* the reaction CH3OH* → CH2OH* + H* on Rh(111) precovered with 6.0 CO per nm², 1.01 nm² cell: optB88-vdW//rev-vdW-DF2 (remark: the same calculation in rev-vdW-DF2 missed its lab check on clean surfaces' barriers; any barrier to entering the layer is left out) TS energy vs. gas-phase reactant -0.32 eV
* the reaction SiH3OC(CH3)(CHC(CH3)(O))* → SiH2OC(CH3)(CHC(CH3)(O))* + H* on Sc/Si-terminated ScSi(010) (axes c < a < b): harmonic transition-state theory on optB88-vdW//rev-vdW-DF2 (remark: the same calculation in rev-vdW-DF2 missed its lab check on barriers; the program warned about an electronic state; it probably has a faster way to split) 300 °C reverse rate constant per site at unit coverages, log10(k/s⁻¹) 7.5
* gaseous Mo(CO)2(NH3), name: amminedicarbonylmolybdenum: B2GP-PLYP-D3(BJ)//ωB97X-D3(BJ) (remark: a ground state's spin is unsure) singlet–triplet electronic energy gap (E_T − E_S) 0.18 eV
* non-crystalline TiO2 with 4.1 surface OH groups per square nanometer, TiCl4 adsorbed on a full inhibitor layer of aniline (bound by aniline + OH* → C6H6N* + H2O; 2.7 per nm²), less one molecule per cell,, lateral cell area: 1.46 nm²: transition-state theory on r2SCAN+rVV10 (remark: not checked against measurements; one patch of a glass that a learned potential made; with estimated vibrations) k_B T² d ln k_des/dT for molecular desorption at 250 °C 1.97 eV, log10 of the frequency factor for molecular desorption in s⁻¹ at 250 °C 16.9, log10 of the rate coefficient for molecular desorption in s⁻¹ at 150 °C -6.7, log10 of the rate coefficient for molecular desorption in s⁻¹ at 250 °C -2.1, log10 of the rate coefficient for molecular desorption in s⁻¹ at 350 °C 0.9
* Al0.67Sc0.33N:Ti,C (layered hexagonal, planarity enforced, Ti = 4.17% of cations, C = 4.17% of anions), zero stress, one Al30Sc16Ti2C2N46 special quasirandom structure (SQS): r2SCAN+rVV10 average volume per cation 22.03 Å³, axial ratio 1.251
* cleavage of iodine from surface-bound SiI3, with SiI2 and I both staying adsorbed, on tetragonal WSi2(112) terminated by silicon: RPBE//rev-vdW-DF2 activation barrier relative to the adsorbed reactant 0.50 eV
* stack of α-In2Se3 (fourfold side down), α-In2Se3 (fourfold side up) and α-In2Se3 (fourfold side down) (bottom to top) in AbBcA CaBbC AbBcA stacking, stacking listed bottom to top, anions in uppercase: rev-vdW-DF2 with spin-orbit coupling (remark: not checked against measurements) VBM at Γ relative to the vacuum level above -6.381 eV, fraction of the VBM probability density in layer 1 from the bottom 50 %, fraction of the VBM probability density in layer 2 from the bottom 50 %, fraction of the VBM probability density in layer 3 from the bottom 0.00 %, E_CBM(Γ) − E_vac (top side) -6.067 eV, wavefunction weight on layer 1 from the bottom at the conduction band edge E_c 18 %
* (2×2)-O_hcp/Ru(0001) at θ_O = 0.25, Cl atom (in Cl4Mo; bonded to Mo, and to Ru of the surface; one of 3 alike) of reacted MoCl5 (split into Cl4Mo (on Ru) and Cl (on Ru)), θ = 0.99 nm⁻²: RPBE ΔSCF on r2SCAN+rVV10 geometries (remark: its lab check passed, but had no case like this; other products may be lower) BE(Cl 2p3/2) relative to the Fermi edge with single-line experimental calibration 198.57 eV